HSE06 on r2SCAN geometries predicts that an O atom (bonded to 3 Zn at 1.86 to 1.92 Å) (the lower in coupling of 2 such) in amorphous mixed oxide of indium, gallium and zinc in the atomic proportions 1:3:6 (defect-free, melt-quenched sample 1) (remark: such values missed their lab check; a learned potential made the glass) has a ¹⁷O NMR quadrupolar coupling parameter C_Q of 3.69 MHz. LAK on r2SCAN geometries predicts that an O atom (bonded to 1 In, 2 Ga and 1 Zn; 3.91 Å from the defect) at an O vacancy (charge 0; the missing O was bonded to 2 In and 1 Zn; nearest metals In at 1.6 Å, In at 1.9 Å, Zn at 3.4 Å, Zn at 3.4 Å and Zn at 3.5 Å) in low-density a-InGaZnO4 (ρ = 5.53 g/cm³) (remark: such values missed their lab check; a learned potential made the glass) has a ¹⁷O NMR quadrupolar coupling parameter C_Q of 3.43 MHz. HSE06 on r2SCAN geometries gives an O atom (bonded to 4 In; 3.45 Å from the defect) at an O vacancy holding two H (charge +2; as one H on metal and a hydroxyl; the missing O was bonded to 3 In; nearest metals In at 2.1 Å, In at 2.1 Å, In at 2.3 Å, In at 3.4 Å and In at 3.6 Å) in indium zinc oxide (amorphous, 5 In per 1 Zn) (remark: such values missed their lab check; a learned potential made the glass; includes a lasting rearrangement of the glass) a ¹⁷O NMR quadrupolar coupling parameter C_Q of 1.91 MHz. HSE06 on r2SCAN geometries gives an O atom (bonded to 4 In; 3.43 Å from the defect) at an O vacancy (charge +2; the missing O was bonded to 4 In; nearest metals In at 2.0 Å, In at 2.4 Å, In at 2.5 Å, In at 2.7 Å and In at 3.2 Å) in a-In2O3 (remark: such values missed their lab check; a learned potential made the glass; includes a lasting rearrangement of the glass) a ¹⁷O NMR quadrupolar coupling parameter C_Q of -2.44 MHz. r2SCAN meta-GGA predicts that an O atom (bonded to 1 In and 3 Zn; 3.10 Å from the defect) at an O vacancy (charge +2; the missing O was bonded to 1 In, 1 Ga and 2 Zn; nearest metals Ga at 1.9 Å, In at 2.4 Å, Zn at 2.4 Å, Zn at 2.9 Å and Zn at 3.0 Å) in amorphous In-Ga-Zn oxide (In:Ga:Zn = 3:1:2) (remark: such values missed their lab check; a learned potential made the glass; includes a lasting rearrangement of the glass) has a ¹⁷O NMR quadrupolar coupling parameter C_Q of -3.47 MHz and a quadrupole asymmetry parameter η of 0.83. r2SCAN meta-GGA gives an O atom (bonded to 1 In, 1 Ga and 2 Zn; 3.95 Å from the defect) at interstitial H (charge +1; as a hydroxyl; nearest metals Zn at 2.6 Å, In at 2.6 Å, In at 2.6 Å, Zn at 3.0 Å and Ga at 3.0 Å) in amorphous In-Ga-Zn oxide (In:Ga:Zn = 2:1:1) (remark: such values missed their lab check; a learned potential made the glass) a ¹⁷O NMR quadrupolar coupling parameter C_Q of -1.78 MHz and a quadrupole asymmetry parameter η of 0.53. r2SCAN meta-GGA gives an O atom (bonded to 3 In and 1 Ga at 1.85 to 2.34 Å) in amorphous In-Ga-Zn oxide (In:Ga:Zn = 5:1:3) (defect-free, quenched sample 1) (remark: such values missed their lab check; a learned potential made the glass) a ¹⁷O NMR quadrupolar coupling parameter C_Q of 2.51 MHz and a quadrupole asymmetry parameter η of 0.44. HSE06 on r2SCAN geometries predicts that an O atom (bonded to 2 In and 1 Ga; 3.46 Å from the defect) at an O vacancy holding one H (charge -1; as H on metal; the missing O was bonded to 3 In and 1 Ga; nearest metals Ga at 1.7 Å, In at 1.8 Å, In at 2.5 Å, Ga at 3.6 Å and Ga at 3.7 Å) in amorphous In-Ga oxide (In:Ga = 1:1) (remark: such values missed their lab check; a learned potential made the glass; metals trap two of the electrons, and in HSE06 such forms are almost never as stable as charge +1) has a ¹⁷O NMR quadrupolar coupling parameter C_Q of 5.63 MHz.